{"compound": "sapphire (aluminum oxide)", "system": "Mg(Al)–Hf(Al) center, charge +1, spin 1/2, about C1 symmetry, nucleus: Al with 6 O at 1.81 to 2.00 Å, 1.84 Å from the atom with the most spin", "method": "r2SCAN on HSE06 geometries", "²⁷Al quadrupolar coupling constant [MHz]": -3.55, "∫(ρ↑ − ρ↓) dV over the atom's Voronoi cell [electrons]": -0.007}
{"compound": "wurtzite aluminum nitride", "system": "Zn(Al)–Ca(Al) center, charge 0, spin 1, about C1 symmetry, nucleus: Al with 4 N at 1.86 to 1.90 Å, 1.9 Å from the atom with the most spin, the higher in isotropic coupling's size of 2 such", "method": "DD-PBE0 on HSE06 geometries", "²⁷Al quadrupolar coupling constant [MHz]": 6.08, "∫(ρ↑ − ρ↓) dV over the atom's Voronoi cell [electrons]": -0.004}